First-principles data

compound; space group; system; theory; remark; result
Co2 Mo2 Si3 Ti1; Cmcm; pressurized to 6 GPa; DFT-PBEsol; -; density of states within about 0.4 eV of the Fermi level 0.468 states/eV per atom
C6 Mo3 Ta1 W2; P3m1; under biaxial strain of +1.5% in the (0001) plane, other dimensions fixed; DFT-PBE; -; "density of states within about 0.4 eV of the Fermi level 0.304 states/eV per atom; energy relative to the unstrained cell 11.93 meV/atom; mean in-plane stress, positive in tension 11.57 GPa"
Nb1 Se8 W3; Pmm2; uniaxially strained by -3% along [100], zero transverse strain; optB88-vdW; -; density of states within about 0.4 eV of the Fermi level 0.272 states/eV per atom
Hf1 Nb1 O8 V2; P2; -; DFT-r2SCAN; -; "density of states within about 0.4 eV of the Fermi level 0.322 states/eV per atom; spin polarisation near the Fermi level 99.94 %; largest spin moment on one atom 1.515 μB"
B3 Ga3 N4 Sb2; P3m1; -; PBE+rVV10L; -; density of states within about 0.4 eV of the Fermi level 0.194 states/eV per atom
CdMnSe2; R-3m; -; DFT (LDA); -; "density of states within about 0.4 eV of the Fermi level 0.200 states/eV per atom; largest spin moment on one atom 4.516 μB"
WGeC2; P3m1; on the lattice of WSiC2; r2SCAN+rVV10; -; density of states within about 0.4 eV of the Fermi level 0.296 states/eV per atom
Co1 Ir3; Cmmm; +0.75% (001) biaxial strain; DFT-PBEsol; -; "density of states within about 0.4 eV of the Fermi level 1.204 states/eV per atom; largest spin moment on one atom 1.368 μB; energy relative to the unstrained cell 3.242 meV/atom; mean in-plane stress, positive in tension 5.161 GPa"
SiSe2 (silicon diselenide); Pa-3; in the unit cell of SiS2; WC; -; density of states within about 0.4 eV of the Fermi level 0.265 states/eV per atom
YMn2Al3; P6/mmm; -; MS2; -; "density of states within about 0.4 eV of the Fermi level 0.592 states/eV per atom; spin polarisation near the Fermi level -22.85 %; largest spin moment on one atom 2.942 μB"
La1 Na1 Pd10; P6/mmm; -; DFT-PBEsol; -; density of states within about 0.4 eV of the Fermi level 0.838 states/eV per atom
Co3 Ru1 Si8; Cmmm; pressurized to 10 GPa; DFT-r2SCAN; -; density of states within about 0.4 eV of the Fermi level 0.361 states/eV per atom
Pd1 Pt1; Fd-3m; -; DFT-PBE; doubtful; density of states within about 0.4 eV of the Fermi level 1.624 states/eV per atom
ordered Ta0.5Nb0.5N; Pmm2; -; TPSS; -; density of states within about 0.4 eV of the Fermi level 0.079 states/eV per atom
Ni3Sn2; Pnma; -; DFT-PBEsol; -; density of states within about 0.4 eV of the Fermi level 0.553 states/eV per atom
Ti6VC2N5; R3m; +1.5% biaxial strain in the (0001) plane; LAK; -; "density of states within about 0.4 eV of the Fermi level 0.407 states/eV per atom; energy relative to the unstrained cell 7.915 meV/atom; mean in-plane stress, positive in tension 8.461 GPa"
ordered ScTa0.5Nb0.5Ru2Si2; Pm; -; DFT-PBE; -; density of states within about 0.4 eV of the Fermi level 0.571 states/eV per atom
Ag1 Al9 Ir1 Ru1; P4mm; -; DFT-PBEsol; -; density of states within about 0.4 eV of the Fermi level 0.402 states/eV per atom
Mo3 Re1 S8; Pmm2; -1% strain applied along the [100] axis; PBE+D3(BJ); -; "density of states within about 0.4 eV of the Fermi level 0.233 states/eV per atom; energy relative to the unstrained cell 1.098 meV/atom; uniaxial stress, positive in tension -1.915 GPa"
Cd1 Ni1 Pd2; Pmm2; AFM, alternating (001) planes; DFT (LDA); doubtful; density of states within about 0.4 eV of the Fermi level 0.937 states/eV per atom
TiSn3S4Te4; C2/m; +3.6% shear strain between [100] and [010]; DFT (LDA); -; density of states within about 0.4 eV of the Fermi level 0.449 states/eV per atom
Zr5CrN6; Pmmm; on the lattice of Zr5TiN6; revPBE; -; "density of states within about 0.4 eV of the Fermi level 0.326 states/eV per atom; spin polarisation near the Fermi level 8.70 %; largest spin moment on one atom 2.604 μB"
WMoN2; C2/m; -0.5% uniaxial strain along [010]; DFT-PBE; doubtful: the average over energy may be far from the value at the Fermi level itself, and can even change the other way; density of states within about 0.4 eV of the Fermi level 0.458 states/eV per atom
TiMoTe4; P-3m1; -; DFT (LDA); -; density of states within about 0.4 eV of the Fermi level 0.435 states/eV per atom